rev-vdW-DF2 gives Si(nPr)Cl3 adsorbed on bare β-Mo2N(001) (coverage 0.69 per nm², reacted: split into SiC3H7Cl2 (on Mo) and Cl (on Mo), 1 Si-Cl bond opened) (remark: the same calculation in r2SCAN+rVV10 missed its lab check; the surface is metastable, as it has a lower form; other products may be lower) a reaction energy for chemisorption from the gas, with reaction at the surface (negative = exothermic) of -3.37 eV. vdW-DF2 predicts that HfCl4 on TiN(111) covered by a full layer of O at the positions the next N atoms would take (coverage 1.08 per nm², reacted: split into HfCl3 (on O) and Cl (on Ti), 1 Hf-Cl bond opened) (remark: not checked against measurements; an idealized termination; other products may be lower) has a reaction energy for chemisorption from the gas, with reaction at the surface (negative = exothermic) of -1.84 eV. rev-vdW-DF2//r2SCAN+rVV10 gives ZrCp(NMe2)3 adsorbed on bare α-Al2O3(0001) (coverage 0.73 per nm², reacted: split into ZrC6H18N3 (on Al and O) and C5H5 (on Al), 5 Zr-C bonds opened) (remark: not checked against measurements; other products may be lower) a reaction energy for chemisorption from the gas, with reaction at the surface (negative = exothermic) of -5.05 eV. rev-vdW-DF2//r2SCAN+rVV10 predicts that HCOOH/a-SiO2 (dried surface, strained exposed Si, 1.4 free OH nm⁻²) (coverage 0.69 per nm², reacted: split into CHO2 (on Si) and H (on O), 1 O-H bond opened) (remark: the same calculation in r2SCAN+rVV10 missed its lab check; one small patch, and a learned potential made the glass; the surface is metastable, as it has a lower form; other products may be lower) has a reaction energy for chemisorption from the gas, with reaction at the surface (negative = exothermic) of -2.50 eV. rev-vdW-DF2//r2SCAN+rVV10 gives XeF2 on the chlorinated rutile TiO2(110) surface carrying 2.6 terminal and 2.6 bridging Cl atoms per nm² (coverage 0.87 per nm², reacted: split into Xe (unbound) and 2 × F (on Ti), 2 Xe-F bonds opened) (remark: not checked against measurements; depends on the slab's thickness; other products may be lower) a reaction energy for chemisorption from the gas, with reaction at the surface (negative = exothermic) of -3.41 eV. rev-vdW-DF2//r2SCAN+rVV10 gives atomic N adsorbed on hydroxylated monoclinic HfO2(-111), with 2.3 terminal OH, 2.3 bridging OH and 2.3 H2O per nm² (coverage 0.76 per nm², reacted: NOH2 (with H2O from the surface, on Hf)) (remark: not checked against measurements; other products may be lower) a reaction energy for chemisorption from the gas, with reaction at the surface (negative = exothermic) of -2.28 eV. ωB97M-V//r2SCAN+rVV10 gives HF adsorbed on bare Si(100), with buckled dimers (p(2×2)) (coverage 0.85 per nm², reacted: split into F (on Si) and H (on Si), 1 F-H bond opened) (remark: the same calculation in r2SCAN+rVV10 missed its lab check; other products may be lower) a reaction energy for chemisorption from the gas, with reaction at the surface (negative = exothermic) of -3.17 eV. RPBE-D3//r2SCAN+rVV10 gives GaMe3 adsorbed on fluorinated β-Ga2O3(010), with 2.9 terminal F and 8.7 bridging F per nm² (coverage 0.73 per nm², reacted: split into GaC2H6 (on F) and CH3 (on Ga), 1 Ga-C bond opened) (remark: not checked against measurements; the surface is metastable, as it has a lower form; other products may be lower) a reaction energy for chemisorption from the gas, with reaction at the surface (negative = exothermic) of -2.20 eV. r2SCAN+rVV10 gives GaMe3 adsorbed on bare β-Si3N4(0001) (coverage 0.67 per nm², reacted: split into Ga (on N) and 3 × CH3 (on Si), 3 Ga-C bonds opened) (remark: not checked against measurements; the surface is metastable, as it has a lower form) a reaction energy for chemisorption from the gas, with reaction at the surface (negative = exothermic) of -7.08 eV. vdW-DF2 gives the H2 adsorption complex on clean Ti(0001) (coverage 0.84 per nm², reacted: split into 2 × H (on Ti), 1 H-H bond opened) (remark: the same calculation in r2SCAN+rVV10 missed its lab check; other products may be lower) a reaction energy for chemisorption from the gas, with reaction at the surface (negative = exothermic) of -1.79 eV. r2SCAN+rVV10 predicts that B2H6 adsorbate on hydroxylated hexagonal wurtzite ZnO(10-10) with surface densities of 3.0 nm⁻² terminal OH, 3.0 nm⁻² bridging OH and 3.0 nm⁻² H2O (coverage 0.75 per nm², reacted: 1 of its B on 1 O, rearranged, and in the adsorbate 1 B-H bond opened, and in the surface 1 O-H bond opened and 1 O-H bond formed) (remark: not checked against measurements; other products may be lower) has a reaction energy for chemisorption from the gas, with reaction at the surface (negative = exothermic) of -0.83 eV. rev-vdW-DF2//r2SCAN+rVV10 predicts that CoCp2 adsorbed on bare AlN(10-10) (coverage 1.08 per nm², reacted: split into CoC10H8 (on Al and N) and 2 × H (on N), 3 Co-C and 2 C-H bonds opened) (remark: not checked against measurements; other products may be lower) has a reaction energy for chemisorption from the gas, with reaction at the surface (negative = exothermic) of -2.88 eV. r2SCAN+rVV10 predicts that octafluorocyclobutane adsorbed on bare θ-TaN(0001), ending in Ta (coverage 1.12 per nm², reacted: split into C4F6 (unbound) and 2 × F (on Ta), 2 C-F bonds opened) (remark: this method missed its lab check; the surface is metastable, as it has a lower form; other products may be lower) has a reaction energy for chemisorption from the gas, with reaction at the surface (negative = exothermic) of -5.27 eV. vdW-DF2 predicts that B2H6 adsorbate on a clean NiAl(110) substrate (coverage 1.08 per nm², reacted: split into B2H5 (on Al and Ni) and H (on Ni), 2 B-H bonds opened) (remark: the same calculation in r2SCAN+rVV10 missed its lab check; other products may be lower) has a reaction energy for chemisorption from the gas, with reaction at the surface (negative = exothermic) of 0.12 eV. HSE06-D3//r2SCAN+rVV10 predicts that CF2 adsorbed on 4H-SiC(0001), with one H on each top Si atom (coverage 1.02 per nm², reacted: CHF2 (with H from the surface, on Si)) (remark: not checked against measurements; other products may be lower) has a reaction energy for chemisorption from the gas, with reaction at the surface (negative = exothermic) of -2.53 eV. rev-vdW-DF2//r2SCAN+rVV10 predicts that XeF2 on bare, buckled-dimer Si0.5Ge0.5(100) with p(2×2) periodicity (coverage 0.82 per nm², reacted: split into Xe (unbound) and 2 × F (on Si), 2 Xe-F bonds opened) (remark: the same calculation in r2SCAN+rVV10 missed its lab check; one random arrangement of the alloy) has a reaction energy for chemisorption from the gas, with reaction at the surface (negative = exothermic) of -7.36 eV. RPBE predicts that HBr adsorbed on bare Ni(111) (coverage 1.20 per nm², reacted: split into Br (on Ni) and H (on Ni), 1 Br-H bond opened) (remark: the same calculation in r2SCAN+rVV10 missed its lab check; other products may be lower) has a reaction energy for chemisorption from the gas, with reaction at the surface (negative = exothermic) of -1.58 eV. HSE06-D3//r2SCAN+rVV10 predicts that HfCl4 adsorbed on Ge(100)-(2×1), with one OH and one H on each dimer, and every OH on the same side of the row (coverage 0.78 per nm², reacted: split into HfOHCl3 (with OH from the surface, on O) and Cl (on Ge), 1 Hf-Cl bond opened) (remark: not checked against measurements; other products may be lower) has a reaction energy for chemisorption from the gas, with reaction at the surface (negative = exothermic) of -1.92 eV. vdW-DF2 gives AlMe2(OiPr) adsorbed on bare Co(0001) (coverage 0.68 per nm², reacted: split into AlC4H10O (on Co) and CH3 (on Co), 1 Al-C bond opened) (remark: the same calculation in r2SCAN+rVV10 missed its lab check; counts from the monomer, though the vapour can be largely dimers; other products may be lower) a reaction energy for chemisorption from the gas, with reaction at the surface (negative = exothermic) of -0.80 eV. ωB97M-V//r2SCAN+rVV10 gives SiHCl3 adsorbed on hydroxylated bixbyite Y2O3(111), with 3.1 bridging OH per nm² (coverage 0.52 per nm², reacted: split into SiHCl2 (on O) and Cl (on Y), 1 Si-Cl bond opened) (remark: not checked against measurements; other products may be lower) a reaction energy for chemisorption from the gas, with reaction at the surface (negative = exothermic) of -3.62 eV. vdW-DF2 gives the WF6 adsorption complex on clean Ta(110) (coverage 0.81 per nm², reacted: split into WF4 (on Ta) and 2 × F (on Ta), 2 W-F bonds opened) (remark: the same calculation in r2SCAN+rVV10 missed its lab check; other products may be lower) a reaction energy for chemisorption from the gas, with reaction at the surface (negative = exothermic) of -4.88 eV. HSE06-D3//r2SCAN+rVV10 predicts that AlMe2Cl adsorbed on GaAs(110), with one OH on each top Ga and one H on each top As (coverage 0.74 per nm², reacted: AlC2H8OCl (with H2O from the surface, on Ga)) (remark: not checked against measurements; counts from the monomer, though the vapour can be largely dimers; the surface is metastable, as it has a lower form; other products may be lower) has a reaction energy for chemisorption from the gas, with reaction at the surface (negative = exothermic) of -2.24 eV. vdW-DF2 predicts that H2 adsorbed on bare Pt(111) (coverage 0.94 per nm², reacted: split into 2 × H (on Pt), 1 H-H bond opened) (remark: the same calculation in r2SCAN+rVV10 missed its lab check; other products may be lower) has a reaction energy for chemisorption from the gas, with reaction at the surface (negative = exothermic) of -0.30 eV. ωB97M-V//r2SCAN+rVV10 predicts that a trimethylgallium molecule adsorbed on the bare (110) surface of InP (coverage 0.68 per nm², reacted: split into GaC2H6 (on P) and CH3 (on In), 1 Ga-C bond opened) (remark: the same calculation in r2SCAN+rVV10 missed its lab check; other products may be lower) has a reaction energy for chemisorption from the gas, with reaction at the surface (negative = exothermic) of -1.44 eV.